ωB97M-V/SMD//B3LYP-D4 run on the aqueous cleavage of the Ge-O bond of Ge(OH)-OGeOH (a cluster model of GeO) by F⁻, 3 further explicit waters, etchant at 1 mol/L, associative path (remark: this method missed its lab check) finished: electronic energy of the fourth transition state relative to the separated reactants (Ge-F forms and Ge-O breaks) = -32.7 kJ/mol, electronic energy of the post-reactive complex measured from the reactants at infinite separation = -90.9 kJ mol⁻¹
harmonic transition-state theory on r²SCAN+rVV10//rev-vdW-DF2 run on the reaction HCOOH* → HCOO* + H* on Mo(110) precovered with 1.7 (CH3)3CN per nm², 1.75 nm² cell (remark: the same calculation in rev-vdW-DF2 missed its lab check on clean surfaces' barriers; any barrier to entering the layer is left out; further bonds break past the saddle) finished: common logarithm of the reaction probability per surface collision from the gas phase at 300 °C, layer blocking not included = 0.0
PW6B95-D3(BJ)//ωB97X-D3(BJ) run on gas-phase ligand-exchange reaction RuOF₄ + SiH₂Cl₂ → RuH(O)F₃ + SiHCl₂F (remark: not checked against measurements; a species has a lower, rearranged form) finished: reaction enthalpy ΔHr (298 K) = -177.7 kJ mol⁻¹
r²SCAN run on amorphous oxide with a metal composition of In:Ga:Zn = 3:1:1, O atom (bonded to 3 In and 1 Zn at 1.92 to 2.28 Å), quenched sample no. 6, free of defects (remark: such values missed their lab check; a learned potential made the glass) finished: C_Q(¹⁷O) = -1.08 MHz, electric-field-gradient (EFG) asymmetry η = 0.83
r²SCAN+rVV10 run on Ge(111) with a single hydrogen atom chemisorbed on each first-layer germanium atom, etch step (*Ge)GeHF2 → *GeF + GeHF(g) (GeHF leaving), 1.25 nm² slab model (remark: the saddle covers only part of the step) finished: Δμz per cell (TS − initial surface, z pointing out of the surface) = -0.05 e Å, TS Hirshfeld charge (reacting F atom) = -0.19 e
B3LYP-D4/C-PCM run on the first transition state in the aqueous cleavage of the Si-N bond of Si(OSiH3)(NH2)2-NHSiH3 (a cluster model of silicon oxynitride) by HO2⁻ (keeping its O-O bond), 3 further explicit waters, etchant at 1 mol/L, associative path; at this point: Si-O forms finished: r(Si–N_leaving) = 1.718 Å, magnitude of the unstable-mode frequency = 108 cm-1, Si···O distance for the bond being formed = 2.499 Å, ∠(forming bond, bond to LG) = 81 degrees
r²SCAN+rVV10 run on 4H-SiC(0001) surface with each topmost Si atom terminated by one OH group, gain peak (mostly the bend of OH bonded to Hf and Si) in the infrared difference spectrum (after less before, reacting groups only, field normal to the surface, 20 cm-1 line width) of the step O-H* + Hf(NMe2)4 → O-Hf(NMe2)3* + HNMe2, A_cell = 1.0 nm² (remark: an idealized termination; the product may have lower forms) finished: band position (harmonic approximation) = 1144 cm-1
HSE06 on r²SCAN+rVV10 geometries run on α-In₂Se₃-type monolayer of In₂SSe₂ (Se-In-S-In-Se from the bottom), relaxed from a polar start, tetrahedral metal below and octahedral metal above (remark: not checked against measurements) finished: out-of-plane 2D polarization (positive upward) = -13.69 pC/m, electrostatic potential jump across the slab, top minus bottom vacuum = -1.547 V